First-principles data

## A15 V3Si (space group Pm-3n)
PBEsol results
magnetic moment per atom: 0.00 μB per atom

## LiBa2Sn6 (space group P-3m1)
r2SCAN results
magnetic moment per atom: 0.00 μB per atom

## NaGaW2O8 (space group C2/c)
HSE06 results
magnetic moment per atom: 0.00 μB per atom

## Li2BiCo3O8 (space group R-3m)
r2SCAN+U results
magnetic moment per atom: 0.00 μB per atom

## calcite-type cobalt carbonate
r2SCAN results
magnetic moment per atom: 0.00 μB per atom

## La$_2$Al$_2$Ge$_3$ (space group C2/m)
r2SCAN+rVV10 results
magnetic moment per atom: 0.00 μB per atom

## tin triphosphide (space group R$\bar{3}$m)
r2SCAN+rVV10 results
magnetic moment per atom: 0.00 μB per atom

## Mg$_4$Zr$_3$ (space group R$\bar{3}$m)
r2SCAN results
magnetic moment per atom: 0.00 μB per atom

## Sr$_3$MnTi$_2$O$_9$ (space group P$\bar{3}$m1)
r2SCAN+U results
magnetic moment per atom: 0.00 μB per atom

## Ti3SiC2 (space group P63/mmc)
r2SCAN results
magnetic moment per atom: 0.00 μB per atom

## zirconium trisulfide (space group P2$_1$/m)
rev-vdW-DF2 results
magnetic moment per atom: 0.00 μB per atom

## ordered Mg$_{0.25}$Zn$_{0.75}$S (space group P$\bar{4}$3m)
HSE06 results
magnetic moment per atom: 0.00 μB per atom

## Ga2Al2GeO8 (space group C2/m)
r2SCAN results
magnetic moment per atom: 0.00 μB per atom

## KCuSn$_2$ (space group Cmcm)
r2SCAN results
magnetic moment per atom: 0.00 μB per atom

## AcGaN (space group P4/nmm)
r2SCAN+rVV10 results
magnetic moment per atom: 0.00 μB per atom

## hübnerite (manganese tungstate)
r2SCAN+rVV10 results
magnetic moment per atom: 0.00 μB per atom

## Tl$_2$Ti$_2$O$_5$ (space group C2/m)
r2SCAN+rVV10 results
magnetic moment per atom: 0.00 μB per atom

## Ca$_8$PbBi$_5$ (space group I$\bar{4}$)
r2SCAN+rVV10 results
magnetic moment per atom: 0.00 μB per atom

## CuIn2PS2 (space group I-4m2)
r2SCAN+rVV10 results
magnetic moment per atom: 0.00 μB per atom

## NdAg2Si2 (space group I4/mmm, no. 139)
r2SCAN results
remark: 4f moments left out
magnetic moment per atom: 0.00 μB per atom

## lithium nitride hydride (space group I4$_1$/a)
HSE06 results
magnetic moment per atom: 0.00 μB per atom

## BiAl(BO3)2 (space group C2, no. 5)
r2SCAN0 results
magnetic moment per atom: 0.00 μB per atom

## Ti$_3$CN$_2$ (space group Immm)
r2SCAN results
magnetic moment per atom: 0.00 μB per atom

## La$_3$CoZn (space group C2/m)
r2SCAN+rVV10 results
magnetic moment per atom: 0.00 μB per atom

## CaCrF6 (space group R-3)
r2SCAN+U results
remark: the magnetic order is undecided
magnetic moment per atom: 0.25 μB per atom

## LN-type zinc metastannate
HSEsol results
magnetic moment per atom: 0.00 μB per atom

## chalcopyrite MgSnAs$_2$
r2SCANh results
magnetic moment per atom: 0.00 μB per atom

## ordered In$_{0.5}$Ga$_{0.5}$Bi (space group I$\bar{4}$2d)
PBEsol results
magnetic moment per atom: 0.00 μB per atom

## hexagonal samarium phosphate
r2SCAN+rVV10 results
remark: 4f moments left out
magnetic moment per atom: 0.00 μB per atom

## MgFeO$_4$ (space group P2/c)
r2SCAN results
magnetic moment per atom: 0.00 μB per atom

## zirconium triselenide (space group P2$_1$/m)
vdW-DF-cx results
magnetic moment per atom: 0.00 μB per atom

## CaAgAs$_2$ (space group Pnma)
r2SCAN results
magnetic moment per atom: 0.00 μB per atom